Calculated properties

With r2SCAN, we obtain for MgAl5O7N (R3m) an energy of the self-trapped hole level above the valence band maximum of 2.25 eV and a STH binding energy of 0.883 eV.
Calculations on Hg4SeS3 (C2) with r2SCAN yield a computed bandgap of 1.77 eV.
With HSE06, we obtain for Mn16PtCr7O32 (P-1) an E_f of -2.02 eV atom⁻¹.
Calculations on VFeAs2 (Pmc21) with r2SCAN yield a density ρ of 6.87 g/cm³, an E_hull (compound itself excluded from the hull) of 37 meV/atom, an energy of cohesion of 4.11 eV atom⁻¹ and an electronic density of states at the Fermi level N(EF) of 0.40 per eV per atom.